{"compound": "electron-induced ion-pair dissociation of gaseous W(CO)4(PH3) into PH3⁺ and W(CO)4⁻", "method": "r²SCAN-D4//ωB97X-D3(BJ)", "remark": "not checked against measurements", "thermochemical threshold energy at 0 K [eV]": 9.14}
{"compound": "Ni(MeCp)2 adsorbed on bare Cu(111)", "system": "coverage 1.14 per nm², intact", "method": "rev-vdW-DF2", "remark": "the same calculation in r2SCAN+rVV10 missed its lab check", "adsorption energy (negative if bound) [eV]": -0.95}
{"compound": "(0001)-oriented SiO2 in the α-quartz phase with an uncovered, siloxane-bridged surface", "system": "reaction BCl3 → BCl2* + Cl* (dissociative adsorption), 1.44 nm² supercell", "method": "transition-state theory on HSE06-D3(BJ)//r²SCAN+rVV10", "remark": "r2SCAN+rVV10 missed its lab check on barriers; may be largely strain", "log10 of the rate constant of crossing the barrier in s⁻¹ (from the adsorbed state, 300 °C)": -19.2, "log10 of the rate constant of crossing the barrier in s⁻¹ (from the adsorbed state, 400 °C)": -14.7}
{"compound": "the aqueous cleavage of the Si-O bond of SiF3-OSiH3 (a cluster model of SiO2) by HF2⁻", "system": "3 further explicit waters, etchant at 1 mol/L, associative path", "method": "ωB97M-V/SMD//B3LYP-D4", "remark": "this method missed its lab check", "electronic energy of the reactant complex relative to the separated reactants [kJ/mol]": -24.6, "electronic energy of the first transition state relative to the separated reactants (Si-F forms and H transfer) [kJ/mol]": -38.0, "electronic energy of the first intermediate relative to the separated reactants (adduct) [kJ/mol]": -86.9, "electronic energy of the second transition state relative to the separated reactants (Si-F forms and 2 H transfers) [kJ/mol]": -70.3, "electronic energy of the second intermediate relative to the separated reactants (adduct) [kJ/mol]": -112.7, "electronic energy of the third transition state relative to the separated reactants (H transfer) [kJ/mol]": -114.0}
{"compound": "missing O atom with N added, near the boundary of amorphous HfO2 on amorphous InGa3Zn2O8", "system": "0.2 Å into the a-HfO2 from interface 1", "method": "HISS", "remark": "one site in one model; includes a wider rearrangement of the stack; a lower structure may be missing; the passivant doesn't stay bonded at the defect; not checked against measurements", "passivation reaction energy (negative if exothermic) exchanging atoms with N2 molecules (Fermi level at mid-gap of amorphous InGa3Zn2O8) [eV]": 0.16, "passivation reaction energy (negative if exothermic) from NH3, releasing 3/2 H2 (Fermi level at mid-gap of amorphous InGa3Zn2O8) [eV]": 1.38}
{"compound": "Si-N cleavage reaction in silicon nitride wet etching by aqueous NH2O⁻ (model cluster Si(NHSiH3)2(OH)-NHSiH3)", "system": "1 M etchant, 3 more waters treated explicitly, associative channel", "method": "LC-ωPBE-D3(BJ)/SMD//B3LYP-D4", "remark": "this method missed its lab check; the change with temperature is unreliable; ωB97M-V's Si-N barriers are far below those from measured etch rates", "log10 of the Eyring rate per bond in s⁻¹ (80 °C, 1 mol/L of etchant)": 4.1}
{"compound": "180° polarization domain wall on the (100) plane of orthorhombic ZrO2 (space group No. 29, Pca2_1)", "system": "with the tetragonal pattern reversed and the polar layers in register", "method": "HSE06 on r²SCAN+rVV10 geometries", "remark": "not checked against measurements", "wall energy [mJ/m²]": 288.8, "barrier for the whole wall to move one step (with oxygen crossing the cation plane) [mJ/m²]": 27.1}
{"compound": "antipolar Pbca phase of ZrO2 with 12.5% C substitution on the cation sublattice", "system": "zero stress, one Zr28C4O64 special quasirandom structure (SQS)", "method": "GGA-PBEsol", "remark": "not checked against measurements", "shortest edge of the pseudocubic cell [Å]": 5.019, "middle edge of the pseudocubic cell [Å]": 5.115, "longest edge of the pseudocubic cell [Å]": 5.281}
{"compound": "CH2CHCH2 adsorbed on Ir(211)", "method": "rev-vdW-DF2", "remark": "this method missed its lab check", "formation energy (against CH4(g) and H2(g)) [eV]": 0.79}
{"compound": "clean (100) surface of TiN", "system": "N,N-dimethylaniline adsorbed, 1.16 nm² supercell", "method": "transition-state theory on rev-vdW-DF2//r²SCAN+rVV10", "remark": "not checked against measurements", "Arrhenius activation energy of molecular desorption (250 °C) [eV]": 1.10, "log10 of the rate constant of molecular desorption in s⁻¹ (150 °C)": 5.4, "log10 of the rate constant of molecular desorption in s⁻¹ (250 °C)": 7.9, "log10 of the rate constant of molecular desorption in s⁻¹ (350 °C)": 9.6, "log10 of the rate constant of molecular desorption in s⁻¹ (450 °C)": 10.8}
{"compound": "elemental silicon", "system": "Co_Si, charge -1, spin 1, about Cs symmetry, nucleus: Si with 1 Co at 2.31 Å and 3 Si at 2.34 to 2.35 Å, 2.31 Å from the atom with the most spin", "method": "DD-PBE0 on HSE06 geometries", "net spin on the atom (in its Voronoi cell) [electrons]": 0.099}
{"compound": "Ce-substituted HfO2 with the tetragonal P42/nmc structure and an Ce cation fraction of 12.5%", "system": "εxx = εyy = -2% referred to the polar phase's (111) plane, this phase's own lowest-energy orientation, one SQS realization, Hf28Ce4O64", "method": "DFT-LDA", "remark": "not checked against measurements; the tetragonal cell is distorted, and is tetragonal only on average", "mean optical permittivity": 5.51}
{"compound": "aluminium nitride", "system": "Ag_Al, q = -2, defect density 1×10²⁰ cm⁻³, without phonon-carrier scattering, orientational average", "method": "HSE06 (partly with r²SCAN force constants) + T-matrix and Boltzmann transport", "remark": "the same calculation in r2SCAN missed its lab check on dopants that give free carriers; the defect's scattering is probably a little low; from a small supercell, whose images affect the defect strongly", "lattice thermal conductivity at 300 K (free paths limited by boundaries to 20 nm) [W/(m K)]": 27.2, "lattice thermal conductivity at 300 K (free paths limited by boundaries to 100 nm) [W/(m K)]": 54.6, "lattice thermal conductivity at 300 K (free paths limited by boundaries to 1000 nm) [W/(m K)]": 82.5}
{"compound": "dissociative attachment process e + RuHCl3 → H + RuCl3⁻ in the gas phase", "method": "PBE0-D3(BJ)//ωB97X-D3(BJ)", "remark": "not checked against measurements; a ground state's spin is unsure", "thermochemical threshold energy at 0 K [eV]": -1.37}
{"compound": "amorphous 2:1:2 indium-gallium-zinc oxide", "system": "O atom (neighbours Ga at 1.82 Å (which has 4 O), Zn at 1.99 Å (4 O), In at 2.06 Å (5 O)), no defects, quench #1, broadening = 1 eV, energy calibrated to expt. ZnO peak", "method": "r²SCAN with half a core hole", "remark": "not checked against measurements; a learned potential made the glass", "peak cross-section of the O K-edge absorption (1st of 3 peaks) [Mb]": 1.02, "peak cross-section of the O K-edge absorption (2nd of 3 peaks) [Mb]": 1.28, "peak cross-section of the O K-edge absorption (3rd of 3 peaks) [Mb]": 0.64}
{"compound": "clean In2O3(111), bixbyite (D5_3) structure", "system": "reaction InCl3(py)2* + 3 H* (on O) → In vacancy holding 3 H + InCl3(py)2(g) (py = pyridine) at a top In atom (originally bonded to 5 O), 1.78 nm² surface cell", "method": "ωB97M-V//r²SCAN+rVV10", "remark": "not checked against measurements; a state may be metastable", "desorption energy of the etch product [eV]": 3.09}